Relaxed structures from a DFT study of B on Ga's site at the Ga core of the 30° Shockley partial in GaSb (F-43m)

They can include metastable forms and reference structures, such as a clean host or a free molecule. Learned potentials proposed many of the starting structures, and made any amorphous part.

The defect in the dipole's cell (BGa287Sb288, charge +1), relaxed in r2SCAN:
576
Lattice="23.1983 -21.2788 1.0439 21.9976 21.2788 -0.9209 0 0 17.3492" pbc="T T T"
Sb 13.514 10.183 -0.391
Ga 16.038 11.059 -0.252
Ga 31.079 11.055 -0.315
Sb 18.603 6.641 -0.2
Sb 26.129 6.624 -0.167
Ga 21.114 7.513 -0.166
Ga 28.624 7.503 -0.224
Sb 21.084 10.17 -0.18
Sb 28.592 10.154 -0.23
Ga 23.591 11.047 -0.176
Sb 16.066 13.726 -0.223
Ga 26.091 14.587 -0.168
Ga 18.672 3.986 -0.128
Ga 26.204 3.971 -0.108
Sb 23.59 13.705 -0.137
Ga 18.589 14.6 -0.149
Sb 26.117 17.244 -0.087
Sb 18.652 17.259 -0.06
Ga 21.174 18.154 -0.032
Sb 14.019 -0.483 0.15
Ga 16.463 0.45 0.058
Ga 23.841 0.431 0.051
Ga 14.038 -3.146 0.305
Ga 29.085 -3.087 0.271
Sb 31.69 -7.497 0.431
Sb 34.2 -3.874 0.429
Ga 11.611 -6.83 0.501
Ga 34.204 -6.562 0.534
Sb 11.628 -4.216 0.508
Sb 9.081 -7.59 0.638
Ga 6.607 -3.135 0.77
Sb 6.645 -0.455 0.933
Ga 36.697 -2.961 0.964
Ga 4.208 0.481 1.047
Sb 44.583 -0.457 1.179
Ga 42.107 0.451 1.239
Sb 4.564 3.122 1.305
Ga 7.12 3.991 1.374
Sb 7.179 6.653 1.479
Sb 36.709 -0.279 1.559
Ga 37.274 3.982 1.652
Sb 37.327 6.638 1.671
Ga 9.716 7.504 1.691
Ga 12.255 11.101 1.75
Sb 12.358 3.045 1.83
Ga 32.367 7.549 1.79
Sb 32.345 10.19 1.823
Sb 34.819 2.979 1.905
Ga 14.865 3.977 1.947
Sb 14.809 6.638 1.86
Sb 29.887 6.635 1.934
Sb 17.307 10.182 1.931
Ga 27.34 11.037 1.947
Sb 10.364 -0.675 2.003
Ga 29.948 3.981 2.001
Sb 22.372 6.627 2.012
Ga 17.327 7.521 1.954
Ga 24.874 7.505 2.002
Sb 24.841 10.159 1.99
Ga 19.824 11.056 1.985
Sb 19.836 13.717 2.025
Sb 27.33 13.688 1.981
Ga 22.347 14.597 2.042
Sb 19.942 3.094 2.065
Sb 27.465 3.088 2.063
Ga 22.444 3.972 2.075
Sb 22.397 17.256 2.133
Ga 24.904 18.152 2.109
Sb 25.147 -0.452 2.209
Sb 32.785 -0.282 2.177
Ga 20.102 0.443 2.241
Ga 27.644 0.434 2.165
Ga 22.766 -17.26 2.348
Sb 17.613 -0.449 2.288
Ga 12.734 0.437 2.262
Sb 20.264 -18.164 2.386
Sb 22.837 -14.604 2.434
Ga 25.349 -13.714 2.442
Ga 22.831 -6.643 2.441
Sb 22.775 -3.987 2.37
Ga 17.756 -3.103 2.396
Ga 25.279 -3.105 2.373
Ga 17.825 -13.74 2.502
Sb 17.844 -11.082 2.525
Sb 25.38 -11.053 2.474
Ga 20.343 -10.188 2.476
Ga 27.897 -10.164 2.52
Sb 20.328 -7.53 2.458
Sb 27.903 -7.498 2.494
Ga 15.315 -6.664 2.537
Sb 15.274 -4.009 2.483
Sb 30.408 -3.916 2.479
Ga 32.931 -2.958 2.546
Ga 30.424 -6.591 2.574
Ga 10.336 -3.265 2.614
B 34.808 0.746 2.577
Sb 32.941 -11.094 2.684
Ga 12.85 -10.225 2.662
Sb 12.836 -7.583 2.694
Sb 35.476 -7.497 2.734
Ga 7.827 -6.721 2.825
Sb 7.841 -4.076 2.885
Ga 38.003 -6.634 2.969
Ga 8.106 0.452 2.993
Sb 38.054 -3.966 3.058
Ga 40.606 -3.124 3.158
Sb 3.039 -0.457 3.219
Ga 0.563 0.457 3.286
Sb 40.864 -0.468 3.383
Ga 38.408 0.418 3.523
Sb 8.429 3.069 3.529
Sb 38.56 3.095 3.76
Ga 36.111 7.553 3.849
Ga 10.997 3.885 3.922
Sb 10.993 6.577 3.892
Sb 13.515 10.184 3.948
Ga 33.623 4.138 3.982
Sb 33.599 6.746 3.961
Ga 13.513 7.504 4.003
Ga 31.098 11.043 4.019
Sb 18.595 6.634 4.139
Ga 28.634 7.518 4.108
Sb 28.597 10.168 4.106
Ga 16.034 11.072 4.085
Sb 16.051 13.742 4.114
Sb 16.15 3.091 4.16
Sb 31.194 3.106 4.165
Ga 18.665 3.976 4.214
Ga 26.205 3.971 4.226
Sb 26.14 6.626 4.167
Ga 21.107 7.511 4.173
Sb 21.083 10.169 4.156
Ga 23.591 11.05 4.162
Sb 23.6 13.709 4.199
Ga 18.577 14.602 4.195
Ga 26.105 14.594 4.168
Sb 26.154 17.254 4.247
Ga 31.335 0.433 4.302
Sb 23.714 3.089 4.254
Sb 18.63 17.262 4.294
Ga 21.15 18.154 4.313
Sb 21.401 -0.448 4.395
Sb 28.858 -0.446 4.371
Ga 16.295 0.446 4.427
Ga 23.891 0.437 4.37
Sb 23.995 -18.159 4.513
Ga 26.518 -17.259 4.525
Ga 21.514 -3.102 4.529
Sb 13.792 -0.477 4.544
Ga 19.036 -17.262 4.575
Sb 26.595 -14.601 4.615
Ga 21.587 -13.718 4.609
Sb 21.604 -11.061 4.642
Ga 24.111 -10.177 4.638
Sb 24.098 -7.52 4.618
Ga 19.079 -6.646 4.627
Ga 26.609 -6.641 4.645
Sb 19.022 -3.992 4.561
Sb 26.558 -3.985 4.563
Ga 14.01 -3.127 4.646
Ga 29.066 -3.09 4.605
Sb 19.088 -14.609 4.651
Ga 29.119 -13.72 4.68
Sb 29.159 -11.054 4.702
Ga 16.605 -10.187 4.702
Sb 16.585 -7.536 4.691
Sb 14.119 -11.092 4.796
Ga 31.683 -10.172 4.823
Sb 31.703 -7.493 4.767
Ga 11.548 -6.655 4.848
Sb 34.266 -3.881 4.769
Ga 34.944 0.717 4.791
Ga 34.222 -6.565 4.866
Sb 11.522 -3.984 4.861
Sb 9.074 -7.585 4.976
Ga 6.667 -3.147 5.102
Ga 36.825 -3.078 5.246
Sb 6.909 -0.479 5.211
Ga 4.408 0.453 5.337
Sb 44.487 -0.455 5.551
Ga 42.002 0.449 5.63
Sb 4.591 3.112 5.632
Sb 37.136 -0.453 5.661
Ga 7.135 3.982 5.692
Sb 7.189 6.647 5.803
Ga 37.327 4.065 5.917
Sb 34.884 3.125 6.029
Sb 37.363 6.699 5.997
Ga 9.721 7.503 6.021
Ga 12.254 11.101 6.089
Sb 12.319 3.027 6.188
Sb 14.796 6.622 6.204
Ga 32.365 7.547 6.172
Sb 32.346 10.189 6.179
Ga 14.846 3.954 6.293
Ga 29.929 3.994 6.31
Sb 22.375 6.628 6.347
Sb 29.88 6.644 6.274
Ga 17.317 7.512 6.291
Ga 24.877 7.504 6.335
Sb 17.303 10.176 6.264
Sb 24.839 10.158 6.327
Ga 19.821 11.05 6.322
Ga 27.339 11.032 6.288
Sb 27.324 13.683 6.327
Sb 32.849 -0.339 6.361
Sb 19.947 3.095 6.401
Sb 27.454 3.089 6.404
Ga 22.448 3.973 6.412
Sb 19.839 13.71 6.357
Ga 22.35 14.596 6.375
Ga 24.912 18.157 6.432
Ga 20.128 0.444 6.537
Ga 27.608 0.436 6.534
Sb 22.404 17.256 6.459
Sb 17.647 -0.454 6.559
Sb 25.121 -0.452 6.568
Sb 20.247 -18.166 6.733
Ga 22.754 -17.263 6.694
Sb 22.775 -3.984 6.712
Ga 17.759 -3.108 6.719
Ga 25.278 -3.105 6.712
Sb 22.827 -14.606 6.773
Ga 17.855 -13.705 6.831
Ga 25.338 -13.713 6.782
Sb 25.373 -11.055 6.811
Ga 20.355 -10.174 6.816
Sb 20.332 -7.52 6.801
Sb 27.895 -7.509 6.828
Ga 22.834 -6.639 6.781
Sb 15.278 -4.014 6.801
Sb 30.392 -3.945 6.803
Ga 32.901 -2.977 6.83
Ga 12.568 0.421 6.764
Sb 17.857 -11.056 6.864
Ga 27.89 -10.171 6.859
Ga 15.322 -6.668 6.862
Ga 30.414 -6.612 6.906
Sb 32.942 -11.095 7.019
Ga 12.851 -10.23 6.963
Sb 12.84 -7.589 6.958
Sb 35.471 -7.498 7.08
Ga 10.306 -3.261 7.14
Ga 7.821 -6.731 7.169
Ga 37.998 -6.646 7.331
Sb 7.817 -4.09 7.26
Sb 38.043 -3.982 7.443
Ga 40.579 -3.109 7.516
Sb 3.093 -0.451 7.479
Ga 7.932 0.477 7.501
Ga 0.614 0.458 7.563
Sb 10.287 -0.668 7.753
Sb 40.717 -0.442 7.787
Ga 38.22 0.5 7.932
Sb 8.389 3.09 7.886
Sb 38.497 3.152 8.087
Sb 10.981 6.584 8.234
Ga 36.111 7.562 8.185
Ga 10.974 3.897 8.272
Ga 33.655 3.964 8.266
Sb 33.638 6.63 8.291
Ga 13.506 7.504 8.342
Sb 13.513 10.183 8.285
Sb 28.592 10.156 8.446
Ga 16.038 11.058 8.424
Ga 31.081 11.051 8.356
Ga 31.445 0.472 8.506
Sb 16.17 3.089 8.496
Sb 31.179 3.113 8.473
Ga 18.672 3.988 8.549
Sb 18.602 6.644 8.477
Sb 26.13 6.624 8.507
Ga 21.114 7.515 8.51
Ga 28.625 7.505 8.452
Sb 21.082 10.172 8.496
Ga 23.59 11.048 8.502
Sb 16.064 13.723 8.455
Sb 23.588 13.707 8.54
Ga 18.586 14.6 8.527
Ga 26.089 14.588 8.508
Sb 23.708 3.086 8.595
Ga 26.201 3.97 8.567
Sb 26.114 17.245 8.59
Sb 18.65 17.26 8.619
Ga 21.171 18.156 8.645
Sb 21.351 -0.448 8.743
Sb 28.941 -0.445 8.673
Ga 23.845 0.432 8.719
Ga 16.465 0.45 8.735
Sb 24.007 -18.16 8.842
Sb 14.02 -0.482 8.826
Ga 19.009 -17.267 8.916
Ga 26.528 -17.263 8.851
Sb 26.599 -14.605 8.943
Sb 19.007 -3.986 8.901
Sb 26.563 -3.982 8.898
Ga 21.503 -3.101 8.866
Ga 29.075 -3.094 8.932
Sb 19.078 -14.609 8.99
Ga 21.58 -13.722 8.95
Ga 29.125 -13.733 9.01
Sb 21.605 -11.064 8.98
Sb 29.158 -11.065 9.037
Ga 16.595 -10.187 9.042
Ga 24.111 -10.178 8.977
Sb 16.57 -7.534 9.032
Sb 24.101 -7.521 8.955
Ga 19.065 -6.642 8.967
Ga 26.613 -6.64 8.98
Ga 14.039 -3.146 8.98
Sb 14.098 -11.068 9.135
Sb 31.693 -7.5 9.105
Sb 34.223 -3.87 9.094
Ga 31.681 -10.178 9.16
Ga 11.612 -6.831 9.176
Ga 34.209 -6.556 9.205
Sb 11.629 -4.217 9.183
Sb 9.082 -7.593 9.312
Ga 6.606 -3.136 9.448
Ga 36.765 -3.04 9.606
Sb 6.64 -0.456 9.611
Ga 4.2 0.479 9.725
Sb 44.57 -0.454 9.853
Ga 42.089 0.449 9.915
Sb 4.561 3.12 9.982
Ga 7.118 3.99 10.049
Sb 36.933 -0.398 10.094
Sb 7.176 6.652 10.154
Ga 37.312 4.055 10.303
Sb 37.355 6.693 10.339
Ga 9.714 7.502 10.366
Ga 12.253 11.101 10.426
Sb 12.358 3.045 10.505
Sb 34.831 3.206 10.494
Sb 14.809 6.638 10.536
Ga 32.372 7.541 10.463
Sb 32.349 10.184 10.496
Ga 14.865 3.978 10.623
Sb 29.892 6.629 10.606
Ga 17.325 7.524 10.631
Sb 17.305 10.186 10.611
Ga 27.342 11.036 10.624
Sb 10.363 -0.677 10.68
Sb 19.944 3.094 10.741
Sb 27.469 3.086 10.735
Ga 29.955 3.974 10.673
Sb 22.375 6.626 10.688
Ga 24.878 7.503 10.679
Sb 24.842 10.158 10.666
Ga 19.821 11.059 10.662
Sb 19.832 13.72 10.703
Sb 27.331 13.688 10.657
Ga 22.343 14.6 10.719
Sb 32.522 -0.438 10.786
Ga 27.642 0.433 10.829
Ga 22.446 3.971 10.753
Sb 22.391 17.259 10.812
Ga 24.899 18.153 10.786
Sb 25.146 -0.453 10.88
Ga 12.733 0.437 10.938
Ga 20.111 0.443 10.917
Ga 22.757 -17.266 11.024
Sb 22.776 -3.984 11.044
Ga 25.28 -3.106 11.046
Sb 17.619 -0.448 10.963
Sb 20.252 -18.166 11.06
Sb 22.831 -14.61 11.108
Ga 25.342 -13.724 11.117
Sb 25.369 -11.066 11.149
Sb 20.333 -7.521 11.132
Ga 22.835 -6.639 11.115
Sb 30.356 -3.979 11.147
Ga 17.759 -3.103 11.071
Ga 17.849 -13.709 11.174
Sb 17.856 -11.059 11.199
Ga 20.354 -10.175 11.15
Ga 27.884 -10.186 11.194
Sb 27.879 -7.526 11.166
Ga 15.317 -6.663 11.212
Ga 30.394 -6.638 11.247
Sb 15.276 -4.008 11.158
Ga 32.864 -3.053 11.196
Ga 12.853 -10.226 11.338
Ga 10.337 -3.267 11.29
Ga 34.808 0.696 11.332
Sb 32.939 -11.096 11.358
Sb 12.837 -7.583 11.369
Sb 35.473 -7.497 11.411
Ga 7.831 -6.728 11.502
Sb 7.842 -4.081 11.561
Ga 38.004 -6.651 11.658
Ga 8.105 0.452 11.668
Sb 38.056 -3.989 11.753
Ga 40.602 -3.126 11.842
Sb 3.025 -0.456 11.897
Ga 0.543 0.456 11.968
Sb 40.878 -0.472 12.082
Ga 38.415 0.397 12.198
Sb 8.429 3.069 12.203
Sb 38.533 3.087 12.418
Ga 36.115 7.555 12.528
Ga 10.997 3.886 12.597
Sb 10.992 6.578 12.568
Sb 13.513 10.186 12.624
Ga 33.627 4.161 12.658
Sb 33.595 6.766 12.655
Ga 13.512 7.505 12.678
Ga 31.105 11.027 12.7
Sb 16.15 3.09 12.835
Sb 31.209 3.088 12.829
Sb 18.596 6.633 12.814
Sb 26.146 6.622 12.843
Ga 21.108 7.51 12.847
Ga 28.642 7.512 12.784
Sb 21.084 10.169 12.831
Sb 28.601 10.163 12.781
Ga 23.592 11.05 12.836
Ga 16.032 11.076 12.769
Sb 16.047 13.747 12.809
Ga 26.105 14.594 12.843
Sb 23.72 3.087 12.93
Ga 18.665 3.975 12.889
Ga 26.213 3.965 12.904
Sb 23.6 13.709 12.872
Ga 18.573 14.605 12.876
Sb 26.154 17.255 12.92
Ga 31.28 0.408 12.971
Sb 18.622 17.265 12.981
Ga 21.143 18.156 12.995
Sb 28.813 -0.457 13.061
Sb 21.413 -0.447 13.074
Ga 16.297 0.445 13.101
Ga 23.907 0.436 13.053
Sb 23.987 -18.161 13.19
Ga 19.014 -17.271 13.249
Ga 26.512 -17.262 13.201
Sb 19.025 -3.99 13.237
Sb 26.546 -3.994 13.239
Ga 21.518 -3.101 13.205
Sb 13.794 -0.478 13.218
Sb 19.083 -14.614 13.325
Sb 26.591 -14.605 13.291
Ga 21.582 -13.723 13.285
Sb 21.6 -11.065 13.317
Ga 24.107 -10.182 13.314
Sb 24.091 -7.525 13.294
Ga 19.081 -6.644 13.303
Ga 26.602 -6.65 13.32
Ga 14.011 -3.129 13.321
Ga 29.053 -3.102 13.278
Ga 29.116 -13.724 13.356
Sb 29.155 -11.059 13.377
Ga 16.608 -10.183 13.379
Sb 16.587 -7.533 13.367
Sb 31.696 -7.501 13.441
Sb 34.241 -3.88 13.436
Sb 14.122 -11.09 13.474
Ga 31.68 -10.178 13.5
Ga 11.549 -6.659 13.524
Ga 34.215 -6.564 13.54
Sb 11.523 -3.987 13.536
Sb 9.079 -7.597 13.654
Ga 6.667 -3.148 13.775
Ga 34.894 0.688 13.837
Ga 36.805 -3.08 13.928
Sb 6.907 -0.479 13.884
Ga 4.406 0.453 14.01
Sb 44.472 -0.453 14.244
Ga 41.979 0.448 14.341
Sb 4.59 3.111 14.306
Sb 37.169 -0.466 14.385
Ga 7.134 3.983 14.367
Sb 7.189 6.648 14.478
Ga 37.336 4.054 14.602
Sb 37.364 6.691 14.676
Ga 9.721 7.504 14.697
Sb 34.872 3.179 14.751
Ga 12.253 11.106 14.764
Sb 12.319 3.026 14.862
Sb 14.796 6.621 14.878
Ga 32.373 7.529 14.88
Sb 17.304 10.173 14.94
Sb 32.35 10.176 14.871
Ga 14.845 3.953 14.967
Ga 29.945 3.983 14.978
Sb 22.376 6.627 15.021
Sb 29.884 6.635 14.952
Ga 17.317 7.51 14.966
Ga 24.879 7.502 15.008
Sb 24.84 10.157 15
Ga 19.822 11.049 14.996
Ga 27.34 11.03 14.961
Sb 19.84 13.709 15.032
Sb 27.325 13.681 14.999
Ga 22.351 14.595 15.049
Sb 32.747 -0.377 15.077
Sb 19.949 3.093 15.075
Sb 27.465 3.086 15.083
Ga 22.45 3.972 15.086
Sb 22.407 17.254 15.133
Ga 24.914 18.157 15.106
Sb 17.649 -0.455 15.233
Ga 20.131 0.443 15.212
Ga 27.624 0.433 15.245
Sb 25.132 -0.452 15.263
Sb 20.232 -18.167 15.41
Ga 22.744 -17.265 15.37
Sb 22.776 -3.984 15.39
Ga 17.759 -3.109 15.395
Ga 25.281 -3.105 15.393
Ga 12.569 0.421 15.437
Sb 22.822 -14.609 15.45
Ga 17.854 -13.707 15.507
Ga 25.334 -13.716 15.458
Sb 17.857 -11.058 15.54
Sb 25.369 -11.058 15.487
Ga 20.355 -10.175 15.492
Ga 27.887 -10.176 15.534
Sb 20.332 -7.521 15.477
Sb 27.888 -7.515 15.504
Ga 15.322 -6.67 15.538
Ga 22.834 -6.64 15.459
Sb 15.278 -4.015 15.477
Sb 30.374 -3.957 15.479
Ga 32.883 -3.011 15.515
Ga 12.852 -10.235 15.644
Sb 12.84 -7.593 15.636
Ga 30.406 -6.622 15.579
Sb 32.942 -11.093 15.696
Sb 35.468 -7.491 15.755
Ga 7.822 -6.733 15.842
Ga 10.306 -3.261 15.814
Sb 7.818 -4.091 15.932
Ga 37.987 -6.617 16.023
Sb 38.012 -3.942 16.151
Ga 40.562 -3.1 16.201
Sb 3.098 -0.451 16.154
Ga 0.621 0.458 16.239
Ga 7.933 0.478 16.172
Sb 10.288 -0.668 16.424
Sb 40.677 -0.436 16.511
Sb 8.39 3.09 16.56
Ga 38.148 0.489 16.701
Sb 38.491 3.138 16.78
Ga 10.975 3.897 16.946
Sb 10.982 6.584 16.908
Ga 36.109 7.547 16.868
Ga 33.679 3.909 17.025
Sb 33.648 6.592 17.007
Ga 13.507 7.504 17.016
Sb 16.169 3.088 17.17
Sb 31.179 3.117 17.159
Ga 31.501 0.487 17.276
Sb 23.71 3.085 17.269
Sb 21.348 -0.449 17.421
Sb 28.987 -0.438 17.39
Sb 24.007 -18.159 17.515
Ga 26.528 -17.261 17.525
Ga 21.501 -3.103 17.543
Ga 19.004 -17.271 17.6
Sb 26.6 -14.604 17.618
Ga 21.576 -13.723 17.628
Sb 24.105 -7.519 17.632
Ga 19.063 -6.645 17.643
Sb 19.006 -3.989 17.577
Sb 26.571 -3.977 17.579
Sb 19.072 -14.614 17.667
Ga 29.126 -13.731 17.686
Sb 21.604 -11.065 17.656
Sb 29.158 -11.063 17.712
Ga 16.593 -10.194 17.719
Ga 24.112 -10.176 17.654
Sb 16.568 -7.539 17.709
Ga 26.617 -6.635 17.659
Sb 14.097 -11.081 17.814
Ga 31.68 -10.176 17.837
